- monoclinic Ga2O3, carbon at an interstitial site, +1 charge state, S = 1/2, symmetry close to C1: PBEsol on HSE06 geometries (remark: this charge is never the stable one) net unpaired spin on all carbon atoms combined 0.58 electrons, net unpaired spin on all gallium atoms combined 0.13 electrons, net unpaired spin on all oxygen atoms combined 0.29 electrons
- 4H-SiC (space group P63mc), Mg on Si's site next to Si on C's site, 4H polytype, charge +1, spin 1/2, on the hexagonal site of Si and the quasi-cubic site of C, about Cs symmetry: r²SCAN on HSE06 geometries (remark: this charge is never the stable one) net unpaired spin on all carbon atoms combined 0.43 electrons, net unpaired spin on all magnesium atoms combined 0.00 electrons, net unpaired spin on all silicon atoms combined 0.57 electrons